Relaxed structures from a DFT study of As on O's site in Zn2SnO4 (P4122)

They can include metastable forms and reference structures, such as a clean host or a free molecule. Learned potentials proposed many of the starting structures, and made any amorphous part.

A periodic cell (AsO63Sn16Zn32, charge +4, net moment 1 μB), relaxed in HSE06:
112
Lattice="6.133 6.133 -8.6148 6.133 -6.133 -8.6148 -6.133 6.133 -8.6148" pbc="T T T"
O 6.062 4.594 -23.567
O 4.587 3.244 -21.581
Zn 6.235 4.579 -21.526
O 4.541 6.246 -21.536
O 7.773 3.208 -21.418
Zn 3.065 7.61 -21.009
O 2.937 4.592 -19.489
Sn 7.603 3.069 -19.36
O 6.277 4.633 -19.449
O 2.915 1.598 -19.318
O 6.229 1.587 -19.341
O 9.081 1.588 -19.294
O 2.79 7.719 -19.154
Zn 4.62 4.639 -18.316
O 7.716 0.071 -17.275
Zn 6.098 1.362 -17.3
Sn 9.195 1.434 -17.268
Sn 3.065 1.457 -17.267
O 1.54 2.917 -17.314
O 7.773 2.955 -17.311
O 1.531 0.119 -17.249
O 4.532 0.07 -17.226
O 10.724 0.09 -17.195
O 4.525 2.973 -17.184
O 1.598 6.208 -17.163
O 4.634 6.264 -17.188
Sn 3.098 7.588 -17.151
O 1.591 9.09 -17.211
Zn 0.031 7.505 -17.124
Zn 1.567 4.555 -16.105
O 6.007 1.587 -15.251
Zn 10.833 -0.1 -15.224
O 3.281 1.593 -15.225
O 9.377 1.562 -15.2
Zn 4.735 -0.009 -15.126
Sn -1.483 3.103 -15.139
Sn 4.702 3.125 -15.132
O 3.255 7.74 -15.118
O 3.227 -1.554 -14.958
O 6.091 -1.527 -14.982
O 3.209 4.557 -14.966
O 6.09 4.575 -14.995
Zn -1.371 6.142 -15.009
Zn 4.751 6.158 -15.035
O -0.05 7.694 -15.036
Sn -1.4 9.182 -15.039
O 9.385 -1.564 -14.942
O -0.083 4.504 -14.938
O -0.107 1.548 -14.556
Zn 7.571 1.563 -14.265
Zn 1.619 7.684 -13.971
Zn 1.995 1.553 -13.873
O 4.59 -2.9 -12.999
O 4.578 -0.031 -12.975
O -1.635 2.88 -13
O 4.573 3.192 -13.04
O 4.554 6.064 -12.959
Sn 9.185 -1.516 -12.912
Sn 3.131 -1.446 -12.899
Zn 6.14 -1.332 -12.906
O 7.857 0.038 -12.92
Sn 3.096 4.683 -12.896
Zn 0.071 4.842 -12.901
Zn 6.085 4.771 -12.904
O -1.582 5.986 -12.923
O 7.704 -2.904 -12.83
O 1.603 -0.061 -12.812
As -0.426 1.489 -12.772
O 7.855 3.043 -12.769
O 1.628 3.184 -12.81
O 1.619 6.068 -12.842
Zn 4.628 1.573 -11.82
Zn -1.543 7.664 -11.809
O 0.06 4.542 -10.857
O 6.223 -4.535 -10.799
Sn 7.583 -3.042 -10.766
O 2.993 -1.6 -10.835
O 6.228 -1.537 -10.829
O -3.233 4.531 -10.841
O 2.929 4.518 -10.831
O 6.18 4.591 -10.826
Zn 1.405 6.125 -10.76
Zn 1.612 -0.07 -10.669
Sn 1.461 3.058 -10.683
Zn 7.469 -0.014 -10.579
O 2.978 1.538 -10.62
O 6.181 1.58 -10.629
Sn 7.496 3.11 -10.622
Zn 4.625 -1.523 -9.675
Zn 4.561 4.549 -9.683
Zn -1.55 4.557 -9.695
Zn 6.111 -4.756 -8.819
O 1.594 0.1 -8.64
Sn 3.123 1.447 -8.552
O 1.626 2.919 -8.6
O 4.644 -3.257 -8.519
O 4.583 0.041 -8.474
O -1.524 2.924 -8.505
O 4.585 2.94 -8.468
Zn 0.074 1.417 -8.448
Zn 1.542 -1.542 -7.532
Zn -4.556 4.627 -7.49
Zn 1.558 4.597 -7.509
O 3.243 1.581 -6.484
O -0.059 1.589 -6.44
Sn -1.406 3.101 -6.437
O 3.19 -1.632 -6.289
Zn 1.563 1.553 -5.354
Sn 3.007 -1.425 -4.257
O 1.537 -0.094 -4.248
Zn -1.56 1.571 -3.27
Zn 1.391 0.021 -2.164

A periodic cell (AsO63Sn16Zn32, charge +3), relaxed in HSE06 with forces of up to 0.12 eV/Å left:
112
Lattice="6.133 6.133 -8.6148 6.133 -6.133 -8.6148 -6.133 6.133 -8.6148" pbc="T T T"
Zn 4.729 6.109 -23.799
O 4.484 5.996 -21.807
Zn 6.14 4.784 -21.653
O 4.564 3.213 -21.622
O 7.663 3.249 -21.423
Zn 4.025 7.626 -20.856
O 2.894 4.551 -19.542
Sn 7.604 3.07 -19.391
O 6.043 4.866 -19.435
O 2.927 1.607 -19.284
O 9.039 1.599 -19.294
O 6.174 1.672 -19.334
O 2.814 7.739 -19.312
Zn 4.371 4.336 -18.335
O 4.759 6.315 -17.647
O 7.686 2.99 -17.358
O 1.543 0.077 -17.291
O 7.668 0.098 -17.309
O 1.597 2.953 -17.33
O 1.691 6.187 -17.279
Sn 3.09 7.624 -17.268
O 1.612 9.066 -17.313
O 4.542 0.07 -17.185
O 10.66 0.1 -17.194
Sn 3.032 1.421 -17.219
Zn 6.102 1.398 -17.234
Sn 9.169 1.465 -17.234
Zn 0.078 7.487 -17.198
O 4.527 2.906 -17.116
Zn 1.551 4.572 -16.131
O 3.185 1.598 -15.161
O 9.29 1.625 -15.191
O 3.277 7.645 -15.21
Zn 4.743 0.018 -15.092
O -0.087 1.576 -15.137
O 6.031 1.601 -15.145
Sn -1.45 3.075 -15.099
Sn 4.668 3.088 -15.063
O 6.009 4.62 -15.057
O -0.024 7.693 -15.111
Sn -1.39 9.191 -15.055
O -0.049 10.696 -15.057
O -0.052 4.537 -14.984
O 3.208 4.589 -14.958
Zn -1.337 6.118 -15.016
Zn 4.732 6.176 -14.86
Zn 1.53 1.556 -14.014
Zn 7.637 1.568 -14.035
Zn 1.567 7.648 -13.979
O 4.499 -2.939 -13.024
Sn 9.147 -1.499 -13.009
Sn 3.059 -1.443 -12.969
O 4.539 -0.072 -12.986
O -1.624 3.178 -13.036
O 4.547 3.216 -13.01
Zn 6.118 -1.366 -12.923
O 7.715 -0.061 -12.9
Zn -0.004 4.686 -12.887
Sn 3.059 4.683 -12.887
Zn 6.131 4.737 -12.902
O -1.551 6.023 -12.925
O 4.543 6.051 -12.879
O 7.679 -2.943 -12.838
O 1.572 -0.046 -12.792
O 7.702 3.198 -12.828
O 1.559 6.041 -12.827
O 1.586 3.149 -12.744
Zn 4.658 1.564 -11.889
Zn -1.584 7.678 -11.863
O 2.959 -1.61 -10.868
O -3.216 4.535 -10.853
Sn 7.553 -3.068 -10.773
O 6.203 -1.562 -10.84
Zn 7.496 0.005 -10.784
Sn 7.518 3.093 -10.759
O 0.077 4.451 -10.779
O 2.947 4.572 -10.823
O 6.185 4.582 -10.81
Zn 1.347 6.152 -10.764
O 6.197 -4.552 -10.706
Zn 1.908 0.027 -10.7
O 6.19 1.57 -10.687
Sn 1.561 3.104 -10.692
As -0.53 0.538 -10.644
O 3.046 1.644 -10.619
Zn 4.651 -1.566 -9.652
Zn -1.584 4.577 -9.689
Zn 4.599 4.597 -9.659
O 1.626 2.9 -8.664
Zn 6.119 -4.729 -8.621
O 1.703 0.081 -8.604
O 4.534 -3.199 -8.533
O 4.647 0.055 -8.536
Sn 3.203 1.45 -8.537
O -1.497 2.872 -8.532
O 4.611 2.939 -8.494
Zn 0.261 1.441 -8.274
Zn -4.583 4.588 -7.578
Zn 1.567 -1.562 -7.484
Zn 1.541 4.631 -7.534
O 3.262 1.565 -6.499
Sn -1.444 3.082 -6.454
O 3.215 -1.568 -6.354
O -0.075 1.565 -6.386
O -2.949 4.525 -6.393
O 3.176 4.464 -6.432
O -0.087 4.568 -6.415
Zn 1.621 1.537 -5.317
Sn 3.056 -1.443 -4.297
O 1.565 -0.087 -4.24
Zn -1.555 1.572 -3.192
Zn 1.38 0.011 -2.153

A periodic cell (AsO63Sn16Zn32, charge +2, net moment 1 μB), relaxed in HSE06 with forces of up to 0.23 eV/Å left:
112
Lattice="6.133 6.133 -8.6148 6.133 -6.133 -8.6148 -6.133 6.133 -8.6148" pbc="T T T"
Zn 4.76 6.101 -23.761
O 4.486 5.988 -21.756
O 4.557 3.179 -21.622
O 7.746 3.167 -21.458
Zn 6.134 4.765 -21.543
Zn 3.916 7.648 -20.939
O 2.945 4.549 -19.528
O 6.266 4.54 -19.463
Sn 7.593 3.006 -19.411
O 2.929 1.599 -19.285
O 6.193 1.555 -19.328
O 9.059 1.551 -19.279
O 2.764 7.739 -19.333
Zn 4.593 4.428 -18.456
O 4.853 6.505 -17.807
O 1.561 0.092 -17.279
O 7.688 0.075 -17.27
O 7.703 2.93 -17.342
O 1.585 2.959 -17.322
O 1.717 6.207 -17.28
Sn 3.102 7.665 -17.288
O 1.598 9.083 -17.319
O 4.539 0.099 -17.172
O 10.676 0.083 -17.172
Zn 6.117 1.394 -17.235
Sn 9.178 1.445 -17.217
Sn 3.047 1.461 -17.221
Zn 0.077 7.483 -17.198
O 4.52 2.976 -17.145
Zn 7.688 4.529 -16.126
Zn 1.563 4.587 -16.137
O 3.183 1.623 -15.166
O 6.021 1.615 -15.152
O 9.304 1.614 -15.166
O 3.291 7.645 -15.231
Zn 4.729 0.029 -15.079
O -0.087 1.579 -15.128
Sn -1.448 3.085 -15.115
Sn 4.661 3.11 -15.089
O 5.997 4.647 -15.069
O -0.021 7.681 -15.122
Sn -1.388 9.182 -15.052
O 6.055 -1.551 -15.017
O -0.053 4.547 -14.998
Zn -1.348 6.121 -15.031
O -0.044 10.685 -15.012
O 3.202 4.602 -14.948
Zn 4.702 6.192 -14.824
Zn 1.532 1.544 -13.997
Zn 7.618 1.562 -14.047
Zn 1.582 7.636 -13.986
O -1.65 3.206 -13.067
O 4.536 -2.938 -13.017
Sn 9.162 -1.512 -12.992
O 4.544 -0.078 -12.987
O 4.541 3.202 -13.019
Sn 3.063 -1.464 -12.948
Zn 6.122 -1.366 -12.916
O 7.729 -0.06 -12.899
Sn 3.041 4.643 -12.864
Zn -0.01 4.702 -12.885
Zn 6.114 4.738 -12.9
O -1.571 6.026 -12.946
O 4.524 6.032 -12.853
O 7.691 -2.941 -12.825
O 1.583 -0.075 -12.827
O 7.682 3.201 -12.837
O 1.568 6.021 -12.842
O 1.56 3.143 -12.74
Zn 4.584 1.544 -11.864
Zn -1.559 7.663 -11.846
O 2.98 -1.636 -10.87
O -3.234 4.542 -10.866
Sn 7.58 -3.054 -10.759
O 6.225 -1.552 -10.831
Zn 7.497 0.015 -10.781
Sn 7.487 3.104 -10.764
O 0.065 4.515 -10.781
O 2.918 4.506 -10.805
O 6.163 4.599 -10.805
O 6.212 -4.539 -10.703
Zn 1.685 -0.126 -10.676
As -0.49 1.141 -10.717
O 6.158 1.577 -10.689
Sn 1.471 3.057 -10.658
Zn 1.365 6.111 -10.744
O 2.957 1.552 -10.632
Zn 4.627 -1.575 -9.682
Zn -1.592 4.621 -9.7
Zn 4.568 4.583 -9.649
Zn 6.124 -4.732 -8.616
O 1.674 0.057 -8.611
Sn 3.19 1.428 -8.583
O 1.639 2.89 -8.61
O 4.539 -3.209 -8.537
O 4.646 0.042 -8.547
O 4.608 2.922 -8.496
O -1.546 2.961 -8.506
Zn 0.286 1.412 -8.215
Zn -4.586 4.603 -7.551
Zn 1.556 4.609 -7.516
O 3.257 1.55 -6.525
O 3.195 -1.567 -6.375
O -0.087 1.576 -6.354
Sn -1.448 3.107 -6.446
O -2.944 4.541 -6.381
O 3.195 4.465 -6.413
Zn 1.636 1.548 -5.316
Sn 3.036 -1.435 -4.314
O 1.547 -0.081 -4.246
Zn -1.549 1.573 -3.184
Zn 1.382 0.016 -2.143

A periodic cell (AsO63Sn16Zn32, charge +1), relaxed in HSE06:
112
Lattice="6.133 6.133 -8.6148 6.133 -6.133 -8.6148 -6.133 6.133 -8.6148" pbc="T T T"
Zn 4.763 6.112 -23.748
O 6.087 4.557 -23.622
O 4.473 6.018 -21.75
O 4.539 3.184 -21.63
O 7.78 3.134 -21.477
Zn 6.118 4.791 -21.512
Zn 4.054 7.7 -20.841
O 6.217 4.384 -19.502
O 2.937 4.562 -19.521
Sn 7.593 2.962 -19.434
O 2.756 7.748 -19.353
O 6.202 1.502 -19.327
O 9.077 1.535 -19.275
O 2.93 1.608 -19.285
Zn 4.603 4.467 -18.447
O 4.85 6.524 -17.777
O 1.563 0.096 -17.276
O 7.697 0.073 -17.251
O 7.708 2.917 -17.347
O 1.584 2.967 -17.321
O 1.723 6.221 -17.288
Sn 3.131 7.669 -17.319
O 1.606 9.088 -17.327
O 4.537 0.106 -17.165
O 10.682 0.083 -17.171
Zn 6.122 1.387 -17.237
Sn 9.182 1.442 -17.209
Sn 3.049 1.469 -17.223
Zn 0.087 7.495 -17.201
O 4.518 2.985 -17.143
Zn 7.688 4.518 -16.125
Zn 1.568 4.606 -16.142
O 3.187 1.629 -15.169
O 9.31 1.628 -15.165
O 3.298 7.647 -15.246
Zn 4.731 0.033 -15.073
O -0.089 1.592 -15.136
O 6.029 1.62 -15.146
Sn -1.444 3.099 -15.116
Sn 4.667 3.111 -15.087
O 5.998 4.645 -15.066
O -0.02 7.69 -15.13
Sn -1.388 9.189 -15.055
O 6.055 -1.547 -15.014
O -0.055 4.565 -15.016
O 3.206 4.6 -14.952
Zn -1.357 6.134 -15.047
Zn 4.693 6.19 -14.834
Zn 1.533 1.548 -14.001
Zn 7.635 1.566 -14.031
Zn 1.598 7.629 -14.014
O -1.648 3.244 -13.077
O 4.543 -2.937 -13.02
Sn 3.055 -1.463 -12.95
Sn 9.159 -1.486 -12.984
O 4.54 -0.077 -12.983
O 4.537 3.2 -13.016
O -1.583 6.055 -12.963
Zn 6.115 -1.366 -12.916
O 1.585 -0.096 -12.903
O 7.702 -0.062 -12.902
Sn 3.029 4.63 -12.863
Zn -0.016 4.735 -12.89
Zn 6.11 4.745 -12.904
O 1.576 6.026 -12.863
O 4.517 6.027 -12.856
O 7.692 -2.934 -12.827
O 1.545 3.155 -12.762
O 7.671 3.224 -12.844
Zn 4.555 1.543 -11.848
Zn -1.546 7.679 -11.842
O 2.959 -1.639 -10.871
O -3.244 4.555 -10.875
Sn 7.582 -3.044 -10.761
O 6.22 -1.55 -10.826
Zn 7.494 0.027 -10.788
Sn 7.479 3.11 -10.768
O 2.884 4.493 -10.802
O 0.05 4.593 -10.795
O 6.157 4.607 -10.805
O 6.215 -4.533 -10.706
Zn 1.632 -0.161 -10.653
As -0.355 1.089 -10.743
O 6.152 1.586 -10.696
Sn 1.376 3.052 -10.656
Zn 1.388 6.095 -10.736
O 2.952 1.569 -10.63
Zn 4.612 -1.56 -9.688
Zn -1.59 4.634 -9.71
Zn 4.546 4.583 -9.66
Zn 6.126 -4.729 -8.617
O 1.703 0.048 -8.555
O 4.653 0.056 -8.556
Sn 3.191 1.441 -8.598
O 1.641 2.898 -8.588
O 4.539 -3.201 -8.542
O 4.613 2.937 -8.5
O -1.562 3.002 -8.506
Zn 0.292 1.392 -8.222
Zn -4.584 4.602 -7.544
Zn 1.559 4.603 -7.507
O 3.262 1.565 -6.532
Sn -1.443 3.109 -6.458
O 3.194 -1.562 -6.381
O -0.089 1.577 -6.356
O -2.936 4.54 -6.385
O 3.2 4.482 -6.405
Zn 1.641 1.559 -5.332
Sn 3.032 -1.414 -4.324
O 1.541 -0.065 -4.25
Zn -1.542 1.57 -3.196
Zn 1.383 0.021 -2.142

A periodic cell (AsO63Sn16Zn32, net moment 1 μB), relaxed in HSE06 with forces of up to 0.33 eV/Å left:
112
Lattice="6.133 6.133 -8.6148 6.133 -6.133 -8.6148 -6.133 6.133 -8.6148" pbc="T T T"
Zn 4.759 6.13 -23.727
O 6.084 4.58 -23.612
O 4.475 6.029 -21.711
O 4.553 3.21 -21.611
Zn 6.119 4.816 -21.485
O 7.736 3.205 -21.445
Zn 4.065 7.705 -20.811
O 2.933 4.554 -19.499
Sn 7.578 3.031 -19.399
O 6.232 4.517 -19.428
O 2.921 1.591 -19.288
O 6.199 1.565 -19.33
O 9.072 1.576 -19.285
O 2.776 7.703 -19.307
Zn 4.591 4.595 -18.317
O 1.565 0.086 -17.278
O 7.71 0.082 -17.265
O 1.581 2.948 -17.318
O 7.718 2.923 -17.332
O 1.581 6.217 -17.272
O 1.584 9.08 -17.318
O 4.545 0.077 -17.184
O 10.693 0.088 -17.17
Zn 0.005 1.404 -17.225
Zn 6.121 1.377 -17.24
Sn 9.195 1.449 -17.22
Sn 3.06 1.452 -17.226
Zn 0.032 7.534 -17.208
Sn 3.078 7.584 -17.247
O 4.54 2.938 -17.143
O 4.515 6.163 -17.096
Zn 7.701 4.516 -16.107
Zn 1.562 4.6 -16.144
O 3.191 1.596 -15.168
O 9.32 1.625 -15.168
O 3.206 7.739 -15.176
Zn 4.733 0.007 -15.086
O -0.082 1.599 -15.124
O 6.039 1.58 -15.143
Sn -1.441 3.106 -15.11
Sn 4.676 3.078 -15.084
Zn -1.362 6.153 -15.053
O -0.048 7.719 -15.108
O 3.202 -1.57 -14.995
O -0.061 4.579 -15.015
O 3.201 4.559 -14.977
O 6.053 4.565 -15.022
Zn 4.686 6.133 -15.036
Sn -1.404 9.215 -15.045
Zn 1.54 1.584 -13.974
Zn 7.642 1.563 -14.029
Zn 1.573 7.697 -13.996
O -1.647 3.255 -13.079
O 4.549 -2.922 -13.029
Sn 9.159 -1.483 -12.954
O 4.553 -0.07 -12.982
O 4.558 3.216 -13.021
O -1.574 6.072 -12.96
O 4.557 6.075 -12.962
Sn 3.064 -1.445 -12.946
Zn 6.117 -1.378 -12.929
O 1.591 -0.061 -12.853
O 7.7 -0.064 -12.894
Sn 3.071 4.703 -12.919
Zn 0.009 4.759 -12.899
Zn 6.123 4.755 -12.932
O 1.591 6.082 -12.868
O 7.69 -2.939 -12.827
O 7.712 3.204 -12.831
O 1.617 3.252 -12.848
Zn 4.576 1.562 -11.859
Zn -1.554 7.694 -11.838
O 2.968 -1.612 -10.863
O -3.222 4.552 -10.874
Sn 7.581 -3.05 -10.758
O 6.208 -1.561 -10.827
Zn 7.473 0.019 -10.771
As -0.245 1.375 -10.782
Sn 7.518 3.098 -10.758
O 0.094 4.648 -10.809
O 2.952 4.554 -10.848
O 6.184 4.601 -10.822
Zn 1.398 6.158 -10.769
O 6.206 -4.538 -10.711
O 6.164 1.598 -10.711
Sn 1.479 3.112 -10.735
Zn 1.634 -0.118 -10.633
O 3.001 1.573 -10.631
Zn 4.611 -1.531 -9.673
Zn -1.551 4.59 -9.72
Zn 4.583 4.589 -9.668
O 1.713 0.023 -8.556
Sn 3.137 1.476 -8.581
O 1.655 2.934 -8.649
O 4.548 -3.19 -8.538
O 4.611 0.084 -8.545
O -1.607 2.948 -8.533
O 4.606 2.957 -8.492
Zn 0.124 1.223 -8.393
Zn -4.579 4.589 -7.539
Zn 1.558 4.583 -7.533
O -0.077 1.572 -6.463
O 3.245 1.593 -6.52
Sn -1.448 3.081 -6.48
O 3.206 -1.549 -6.378
O 3.194 4.51 -6.386
O -0.08 4.567 -6.418
Zn 1.584 1.561 -5.379
Sn 3.046 -1.406 -4.321
O 1.555 -0.055 -4.257
Zn -1.543 1.575 -3.231
Zn 1.384 0.02 -2.15

A periodic cell (AsO63Sn16Zn32, charge -1), relaxed in HSE06 with forces of up to 0.24 eV/Å left:
112
Lattice="6.133 6.133 -8.6148 6.133 -6.133 -8.6148 -6.133 6.133 -8.6148" pbc="T T T"
Zn 4.758 6.121 -23.73
O 6.086 4.575 -23.613
O 4.463 6.032 -21.721
O 4.543 3.197 -21.612
Zn 6.117 4.869 -21.467
O 7.76 3.175 -21.445
Zn 4.157 7.704 -20.751
O 2.923 4.545 -19.503
O 6.189 4.45 -19.454
Sn 7.575 3.026 -19.408
O 6.21 1.541 -19.333
O 2.924 1.582 -19.291
O 9.082 1.576 -19.288
O 2.769 7.693 -19.315
Zn 4.59 4.588 -18.319
O 1.568 0.075 -17.279
O 7.716 0.085 -17.262
O 1.585 2.94 -17.322
O 7.72 2.92 -17.338
O 1.576 6.216 -17.276
Sn 3.094 7.578 -17.26
O 1.565 9.067 -17.322
O 4.549 0.071 -17.189
O 10.694 0.084 -17.176
Zn 0.009 1.393 -17.225
Sn 3.064 1.441 -17.228
Zn 6.123 1.369 -17.248
Sn 9.198 1.452 -17.225
Zn 0.039 7.537 -17.206
O 4.546 2.921 -17.147
O 4.454 6.098 -17.063
Zn 7.705 4.525 -16.122
Zn 1.571 4.603 -16.15
O 3.197 1.588 -15.173
O 9.321 1.623 -15.175
O 3.208 7.719 -15.171
Zn 4.736 -0.005 -15.091
O -0.082 1.595 -15.134
O 6.047 1.569 -15.143
Sn -1.438 3.1 -15.11
Sn 4.681 3.066 -15.09
Zn -1.359 6.148 -15.057
O -0.043 7.708 -15.097
O 3.214 -1.577 -14.995
O 3.198 4.535 -14.973
O -0.057 4.573 -15.021
O 6.059 4.552 -15.027
Zn 4.681 6.121 -15.045
Sn -1.395 9.208 -15.04
Zn 1.538 1.579 -13.965
Zn 7.653 1.554 -14.024
Zn 1.585 7.683 -13.999
O -1.642 3.249 -13.08
O 4.564 -2.941 -13.03
Sn 3.076 -1.467 -12.953
Sn 9.162 -1.489 -12.955
O 1.622 -0.105 -12.959
O 4.568 -0.087 -12.984
O 4.569 3.206 -13.028
O -1.574 6.065 -12.964
O 4.562 6.062 -12.97
Zn 6.125 -1.389 -12.936
O 7.696 -0.078 -12.9
O 1.618 3.249 -12.858
Zn 0.014 4.748 -12.896
Sn 3.073 4.686 -12.919
Zn 6.128 4.742 -12.94
O 1.599 6.072 -12.874
O 7.691 -2.953 -12.833
O 7.708 3.202 -12.838
Zn 4.588 1.551 -11.868
Zn -1.543 7.688 -11.839
O 2.95 -1.595 -10.87
O -3.227 4.55 -10.881
O 2.952 4.554 -10.854
Sn 7.58 -3.06 -10.763
O 6.204 -1.574 -10.827
Zn 7.474 0.011 -10.771
Sn 7.52 3.089 -10.762
O 6.183 4.593 -10.826
O 0.098 4.66 -10.817
Zn 1.412 6.144 -10.77
O 6.209 -4.552 -10.713
Zn 1.607 -0.077 -10.708
As -0.206 1.363 -10.723
O 6.172 1.587 -10.723
Sn 1.469 3.092 -10.726
O 3.06 1.598 -10.63
Zn 4.595 -1.523 -9.68
Zn -1.537 4.565 -9.728
Zn 4.576 4.569 -9.668
Sn 3.144 1.472 -8.591
O 1.736 2.981 -8.643
O 4.549 -3.189 -8.542
O 1.732 0.022 -8.546
O 4.624 0.079 -8.542
O 4.635 2.949 -8.485
O -1.712 3.019 -8.489
Zn 0.109 1.222 -8.428
Zn -4.568 4.571 -7.532
Zn 1.57 4.586 -7.53
O -0.073 1.565 -6.493
O 3.258 1.585 -6.521
Sn -1.45 3.072 -6.484
O 3.209 -1.56 -6.379
O 3.204 4.51 -6.384
O -0.072 4.557 -6.418
Zn 1.588 1.554 -5.403
Sn 3.048 -1.415 -4.325
O 1.556 -0.06 -4.268
Zn -1.541 1.557 -3.235
Zn 1.39 0.007 -2.154

A periodic cell (AsO63Sn16Zn32, charge +6, net moment 1 μB), relaxed in HSE06 with forces of up to 0.15 eV/Å left:
112
Lattice="6.133 6.133 -8.6148 6.133 -6.133 -8.6148 -6.133 6.133 -8.6148" pbc="T T T"
O 6.051 4.578 -23.591
O 4.555 3.228 -21.617
O 4.694 6.245 -21.564
Zn 6.13 4.55 -21.518
O 7.718 3.228 -21.432
Zn 3.342 7.644 -20.985
O 2.947 4.595 -19.501
O 6.201 1.579 -19.357
Sn 7.561 3.057 -19.352
O 6.248 4.618 -19.445
O 2.918 1.615 -19.329
O 9.052 1.595 -19.319
O 2.835 7.715 -19.167
Zn 4.585 4.633 -18.312
O 1.539 0.104 -17.297
Zn 6.105 1.368 -17.279
Sn 9.196 1.425 -17.277
Sn 3.055 1.459 -17.283
O 1.542 2.927 -17.341
O 7.75 2.94 -17.311
O 4.544 0.074 -17.243
O 10.733 0.093 -17.227
O 4.544 2.971 -17.19
O 1.601 6.204 -17.188
O 4.626 6.259 -17.169
Zn 0.033 7.491 -17.15
Sn 3.081 7.591 -17.152
O 1.594 9.098 -17.24
Zn 1.551 4.544 -16.134
Zn 7.677 4.547 -16.101
O 3.292 1.585 -15.265
Zn 10.835 -0.089 -15.24
Zn 4.723 -0.009 -15.191
O 6.031 1.58 -15.197
O 9.381 1.56 -15.217
Sn -1.471 3.096 -15.157
Sn 4.703 3.103 -15.155
Zn 4.75 6.161 -15.067
O -0.075 7.699 -15.085
O 3.237 7.741 -15.106
Sn -1.423 9.194 -15.081
O 9.359 -1.553 -14.968
O -0.072 4.512 -14.97
O 3.212 4.566 -14.973
Zn -1.356 6.129 -15.03
O 3.198 -1.55 -14.937
O 6.058 -1.5 -14.945
O 6.078 4.548 -14.913
O -0.075 1.54 -14.743
Zn 7.616 1.577 -14.196
Zn 1.567 7.673 -14.014
Zn 2.72 1.507 -13.467
O 4.234 3.02 -13.051
O 4.594 -2.879 -12.985
As -0.051 1.438 -13.009
O -1.481 2.933 -13.035
O 4.599 6.107 -12.973
Sn 3.097 -1.527 -12.901
Sn 9.195 -1.49 -12.928
Zn 6.154 -1.322 -12.914
O 4.306 0.083 -12.945
O 7.904 0.07 -12.878
Sn -3.067 4.699 -12.883
Zn 0.008 4.753 -12.913
Sn 3.146 4.784 -12.95
Zn 6.177 4.902 -12.919
O -1.547 5.997 -12.936
O 1.574 6 -12.868
O 7.703 -2.872 -12.842
O 1.33 0.167 -12.795
O 7.946 3.032 -12.766
O 1.324 2.829 -12.687
Zn -1.574 7.666 -11.831
Zn 4.663 1.571 -11.66
O 2.942 -1.578 -10.863
O 6.216 -1.506 -10.881
O 3.002 4.561 -10.915
O 6.2 4.558 -10.916
O 6.234 -4.535 -10.804
Sn 7.581 -3.03 -10.784
O -3.192 4.538 -10.847
O 0.086 4.474 -10.83
Zn 1.354 6.171 -10.795
Sn 7.558 3.105 -10.662
Zn 1.547 -0.144 -10.591
Zn 7.538 -0.011 -10.626
O 2.801 1.548 -10.617
O 6.216 1.585 -10.616
Sn 1.586 3.203 -10.636
Zn 4.637 -1.54 -9.69
Zn -1.563 4.549 -9.673
Zn 4.656 4.576 -9.689
Zn 6.129 -4.739 -8.804
O 1.517 2.889 -8.657
O 1.581 6.18 -8.707
O 4.623 -3.249 -8.552
O 1.545 0.083 -8.606
O 4.555 0.051 -8.529
Sn 3.08 1.417 -8.529
O -1.517 2.915 -8.486
O 4.503 2.942 -8.52
Zn 0.042 1.391 -8.367
Zn -4.582 4.64 -7.514
Zn 1.532 4.637 -7.484
O 3.222 1.593 -6.503
O -0.062 1.6 -6.396
Sn -1.42 3.097 -6.426
O 3.203 -1.619 -6.311
Zn 1.583 1.585 -5.326
O 1.622 -0.061 -4.244
Zn -1.544 1.601 -3.229
Zn 1.433 0.028 -2.162
